LaO8Ta2Y (space group C2); LDA; mean interatomic distance between tantalum and its 4 nearest neighbouring atoms: 1.892 Å
Ge2Si2Ta3Zr (space group Fmmm); GGA-PBE; mean interatomic distance between tantalum and its 4 nearest neighbouring atoms: 2.654 Å